formula	symmetry	theory	ε′(633 nm)	imaginary relative permittivity (2nk) at 633 nm
Au(SeH)Se	C2/m	r2SCAN+rVV10	8.4	23
HfZr₂Rh	Cmcm	r²SCAN	-4.6	26
FeRhAl₂	P4/mmm	r²SCAN	-8.5	17
Ta3Al2Si4	C2	r²SCAN	9.7	17